Computed values

| Formula | Case | Functional | Remark | Result |
|---|---|---|---|---|
| bulk BAs (F-43m) in which Mg substitutes for 6.25% of the B (N_Mg = 2.3×10²¹ cm⁻³) | neutral dopants on a regular lattice, r2SCAN cell of the dopant-free crystal, SOC off | LAK on r2SCAN geometries | the same calculation in HSE06 missed its lab check | rigid-band m*_opt of the dopant-free host at matched hole concentration 0.388 m₀; unscreened plasma energy of the undoped host in the rigid-band approximation at the same hole concentration 2.85 eV |
| 2H-WS2:Cl (P63/mmc, [Cl] = 7.7×10²⁰ cm⁻³, 2.08% of S sites) | bulk layered, fixed cell of the undoped crystal (r2SCAN+rVV10), periodic neutral dopants, 3m site, SOC excluded | r2SCAN on r2SCAN+rVV10 geometries | the same calculation in HSE06 missed its lab check; another form is close in energy, and other methods may prefer it | optical effective mass m*_opt from rigidly filling the undoped host's conduction band with as many electrons 0.622 m₀; unscreened Drude plasma frequency of the pure host with equivalent rigid-band electron doping 1.30 eV |
| 2H-MoS2 (P63/mmc) with P on 1.56% of the S sites (5.8×10²⁰ cm⁻³) | bulk layered crystal, periodic array of neutral dopants, at the undoped r2SCAN+rVV10 lattice, no spin-orbit coupling | r2SCAN on r2SCAN+rVV10 geometries | the same calculation in HSE06 missed its lab check | rigid-band m*_opt of the dopant-free host at matched hole concentration 0.845 m₀; unscreened plasma energy of the undoped host in the rigid-band approximation at the same hole concentration 0.970 eV |
| tellurium-doped AlSb (F-43m) with a dopant concentration of 5.4×10²⁰ atoms/cm³ (3.12% of the antimony replaced) | periodic doping, neutral charge state, lattice vectors held at pristine r2SCAN+rVV10 values, SOC off | r2SCAN | the same calculation in HSE06 missed its lab check | optical effective mass m*_opt from rigidly filling the undoped host's conduction band with as many electrons 0.413 m₀; unscreened Drude plasma frequency of the pure host with equivalent rigid-band electron doping 1.34 eV |
| α-Ga2O3 (R-3c) with Si on 6.25% of the Ga sites (2.6×10²¹ cm⁻³) | periodic array of neutral dopants, at the undoped r2SCAN lattice, no spin-orbit coupling | LAK on r2SCAN geometries | the same calculation in HSE06 missed its lab check | optical effective mass m*_opt from rigidly filling the undoped host's conduction band with as many electrons 0.533 m₀; unscreened Drude plasma frequency of the pure host with equivalent rigid-band electron doping 2.59 eV |